First-principles data

Task: estimate the DFT-PBEsol result for Ti_Hf in HfMoCN (P3m1, No. 156) (substituted fraction x = 1/9).
Answer: substitution energy E_sub -0.24 eV

Task: estimate the DFT-PBE result for Na8TeSeO10 (P1) (remark: doubtful: the cell and its end members may not have kept one structure).
Answer: enthalpy of mixing ΔH_mix from the P-1 end members Na4TeO5 and Na4SeO5 5.560 meV atom⁻¹